First-principles data

According to HSE06@PBE, ordered In0.2Al0.8P0.5Sb0.5 (Cm, No. 8) (uniaxial ε_[010] = +4.5%, ε⊥ = 0) has a calculated lowest direct bandgap of 1.286 eV.